First-principles data

Ba5 F2 Nb14 O23 Sc2 (No. 139) was studied in r2SCAN, where its mean surface energy of the equilibrium shape equals 0.65 J/m², its share of the equilibrium shape on its main form of face equals 67 %, its flatness of the equilibrium shape equals 4.1, its elongation of the equilibrium shape equals 1, its sphericity of the equilibrium shape equals 0.64 and its formation energy of a 5 nm particle equals -2.709 eV per atom. GaAlO3 (Pna21) was studied in r2SCAN+rVV10, where its volume equals 9.6 Å³ per atom. Within r2SCAN, the (211) surface plane of Mo1 O4 Sn1 (No. 198) is found to have a surface energy of 0.28 J/m². Within HSE06, PbAl12O19 (P63/mmc) is found to have a computed least direct gap of 5.89 eV. Within r2SCAN0, Cs15Ca16CrI16Br32 (Cm) (remark: the magnetic order is undecided) is found to have a net magnetic moment of 0.06 μB per atom. The (26-1) surface of Na8Th3ZrTe12 (C2) (slab: large) was studied in the study of adsorption in HSE06+D4 (starting from r2SCAN's structures), where its adsorption energy of CO by HSE06+D4 equals -0.77 eV. Within r2SCAN, Ge5 Na3 O14 Ta1 (No. 150) is found to have a shear modulus of 38 GPa and a Young's modulus of 95 GPa. Within r2SCAN, C12 Cu1 N16 Ti32 (No. 155) (no spin) is found to have a volume of 10.4 Å³ per atom. The (110) surface plane of Al2 As4 Be1 Ge1 (No. 121) was studied in r2SCAN, where its surface energy equals 0.87 J/m². Within the study of a defect (r2SCAN, against HSE06's band edges), interstitial H in LiCu3TiTe4 (P-43m) is found to have a defect's formation energy in mid-gap, under the growth that favours it of 1.87 eV and a formation energy of interstitial H⁺ at the valence-band top of 1.21 eV. Fe1 Ge2 La1 (No. 2) was studied in r2SCAN, where its net magnetic moment equals 0.00 μB per atom. Within HSE06, InRhO3 perovskite is found to have a computed least direct gap of 2.19 eV. Ir1 O6 Sc2 (No. 136) was studied in r2SCAN, where its net magnetic moment equals 0.00 μB per atom. Within r2SCAN, rutile iron dioxide is found to have a computed least direct gap of 1.21 eV. Ba8 Bi8 Cl39 H1 (No. 3) was studied in HSEsol, where its volume equals 35.8 Å³ per atom. Ga1 Ge1 Na1 O4 (No. 146) was studied in r2SCAN, where its shear modulus equals 26 GPa and its Young's modulus equals 68 GPa. Within r2SCAN+rVV10, Ge2 I6 Zn1 (No. 43) is found to have a formation energy of -0.39 eV per atom. Within r2SCAN, Al6 Pd2 Pt1 (No. 156) is found to have a density of 6.17 g/cm³, an energy above competing phases of 74 meV/atom, a cohesive energy of 4.64 eV/atom and a states at Fermi level of 0.29 per eV per atom. Hf1 N3 Sc2 (No. 139) was studied in r2SCAN, where its bulk modulus equals 238 GPa. The (102) surface plane of Pt2 Ti1 Zn1 (No. 59) was studied in r2SCAN, where its surface energy equals 1.91 J/m². Hg2 Te3 Zn1 (No. 9) was studied in HSE06+D3, where its volume equals 31.3 Å³ per atom. Within r2SCAN, the (01-12) surface of Zn2Al (P-3m1) is found to have a work function of 4.12 eV. Hf2 Ir2 Sn1 Te1 (No. 115) was studied in r2SCAN+rVV10, where its formation energy equals -0.93 eV per atom. Rb5AuPu6Cl36 (R3) was studied in r2SCAN+U, where its density equals 3.45 g/cm³ and its energy above competing phases equals 101 meV/atom.